DFT results

compound & system & theory & remark & binding energy (positive if bound) relative to a free S atom (charge 0 before and after) [eV] & binding energy (positive if bound) relative to a free S atom (charge -1 before and after) [eV] & binding energy (positive if bound) relative to a free S atom (Fermi level at the CBM of GaN) [eV] \\
\hline
V_N–S complex near the SiO$_{2}$/polar GaN interface & d = 1.3 Å into GaN, interface 1: Ga-polar GaN(0001)/SiO$_{2}$ & r2SCAN & one site in one model; the defect moves or rebonds away from this site; includes a wider rearrangement of the stack; not checked against measurements & 4.83 & 4.69 & 4.89 \\